{"compound": "diamond-cubic Ge (Fd-3m) with 3.12% of its atoms replaced by S (1.4×10²¹ cm⁻³)", "system": "neutral dopants in a periodic supercell, undoped r2SCAN lattice parameters, without SOC, CBM taken at L", "method": "LAK on r2SCAN geometries", "remark": "not checked against measurements; its carriers are neither clearly free nor bound; the conduction band edge is ill-defined", "energy shift on doping of the lowest component of the split conduction band minimum [eV]": -0.836, "spectral weight of the lowest CBM-derived level [%]": 20, "doping-induced shift of the second-lowest level of the split conduction band edge [eV]": -0.082, "fraction of conduction-band-edge spectral weight in the second lowest of the split levels [%]": 71}
{"compound": "GaP (F-43m) at a substitutional Ge doping level of 3.9×10²⁰ cm⁻³ (Ga-site dopant fraction x = 1.56%)", "system": "periodic dopants in the neutral charge state, lattice vectors of the r2SCAN-relaxed undoped host, spin-orbit effects omitted", "method": "TASK on r2SCAN geometries", "remark": "not checked against measurements; its carriers are neither clearly free nor bound; the conduction band edge is ill-defined", "ΔE on doping of the lowest split CBM level (minority spin) [eV]": -0.163, "spectral weight of the lowest minority-spin CBM-derived level [%]": 34, "energy of the second-lowest minority-spin CBM-derived level relative to the undoped CBM [eV]": 0.028, "spectral weight of the second-lowest CBM-derived level (minority spin) [%]": 57}
{"compound": "GaSb (F-43m) at a substitutional S doping level of 5.5×10²⁰ cm⁻³ (Sb-site dopant fraction x = 3.12%)", "system": "ordered neutral dopants, r2SCAN+rVV10 lattice parameters of the pristine host, spin-orbit coupling neglected", "method": "TASK on r2SCAN geometries", "remark": "not checked against measurements; the conduction band edge is ill-defined", "energy shift on doping of the lowest component of the split conduction band minimum [eV]": -0.388, "spectral weight of the lowest CBM-derived level [%]": 54, "doping-induced shift of the second-lowest level of the split conduction band edge [eV]": 0.118, "fraction of conduction-band-edge spectral weight in the second lowest of the split levels [%]": 40}